Computed values

| Crystal | Theory | Remark | ΔEel for the reaction [eV] | Reaction Gibbs energy at 200 °C with all gaseous species at partial pressures of 1 bar [eV] | Reaction Gibbs energy at 300 °C with all gaseous species at partial pressures of 1 bar [eV] | Reaction Gibbs energy at 400 °C with all gaseous species at partial pressures of 1 bar [eV] |
|---|---|---|---|---|---|---|
| overall reaction MoCl₄(g) + 2 BH₃(g) → Mo(s) + 2 BHCl₂(g) + 2 H₂(g) | r2SCAN+rVV10//rev-vdW-DF2 | this method missed its lab check, putting depositions too far uphill | -2.72 | -3.19 | -3.27 | -3.35 |